According to r2SCAN, Mg3CrHf2N6 (space group C2/m) has a site moments (Cr) of 2.06 μB.
According to r2SCAN, Sr6Mg2N (space group Fm-3m) has a site moments (Mg) of 0.04 μB.
According to r²SCAN+rVV10, C14H12CuN4O4 (space group P21/c) has a site moments (Cu) of 0.65 μB.
At the r2SCAN level, FeRh4AgGa2 (space group P4/mmm) shows a site moments (Fe) of 3.42 μB and a site moments (Rh) of 0.40 μB.
At the r²SCAN+U level, Mg2FeO4 (space group Fd-3m) shows a site moments (Fe) of 3.55 μB.
According to r2SCAN, Y4CoIr (space group C2/c) has a site moments (Co) of -1.13 μB and a site moments (Ir) of 0.05 μB.
According to r2SCAN, Ni3RhPt4 (space group I4/mmm) has a site moments (Rh) of 0.69 μB and a site moments (Pt) of 0.37 μB.
At the r2SCAN level, Rb2NpF8 (space group I4/mmm) shows a site moments (Np) of 0.94 μB.